| Formula | Symmetry | Functional | Remark | Result |
|---|---|---|---|---|
| rhombohedral Ca3SbAs | R-3, rhombohedral | r2SCAN with independent particles and r2SCAN's gap, where absorption reaches 1 per μm | by direct transitions alone, 0.16 eV above the indirect gap | threshold energy hν for an absorption coefficient of 1 per micron 1.88 eV |
| orthorhombic La3Ir2C2Br2 | Immm, orthorhombic | a learned potential, which relaxed it where DFT didn't | - | MLIP-relaxed volume 22.08 Å3/atom; MLIP formation energy of the MLIP-relaxed structure -1.022 eV per atom; energy relative to competing phases after MLIP-only relaxation 78 meV per atom |
| Cs3KHBr5 | P4mm | r2SCAN+rVV10 | - | calculated bandgap 4.99 eV |
| rhombohedral BaCdBO3 | R-3m, rhombohedral | HSE06+D3 | - | calculated bandgap 3.43 eV |